Calculated properties

MnFeCo intermetallic (No. 156) / GGA-PBEsol (remark: doubtful) / volume per atom: 10.1 Å^3/atom
A-type scandium oxide / GGA-PBE / calculated electronic band gap: 3.43 eV [experimental value: Sc2O3 (Ia-3): band gap = 5.9 eV (single crystal)]
Pt2Si (diplatinum silicide) (No. 139), substitutional Sb impurity at the Si site (Sb_Si), 1 in 8 / GGA-PBEsol / ΔE_sub: 2.15 eV
Ag3Sb (Pmmn), (100) surface, 7.4 Å film / GGA-PBE / WF: 4.56 eV
CuAlTe2 (copper aluminum ditelluride) (No. 166), (11-20) slab, 5.9 Å film / GGA-PBEsol / average DOS within approximately ±0.2 eV of the Fermi level: 0.418 states/eV per atom
GeSi5N8 (Pm), In substituting for Si (site 5 of 5), 1 in 15 / DFT-LDA (remark: doubtful: it includes the strain energy of another functional's geometry) / ΔE_sub: 6.01 eV
hexagonal diamond Si (P63/mmc), (10-10) surface, 10.0 Å film, hydrogen-capped / BLYP / conduction band minimum below the vacuum level: 3.43 eV
GeSb2S4 (R3m), neutral O interstitial, 28-atom cell, from the pure elements / r²SCAN+rVV10 / formation energy E_f: -1.45 eV